## In3AlAs4 [Cm]
DFT (PBEsol) results
mean distance between the arsenic site and the 4 closest atoms: 2.591 Å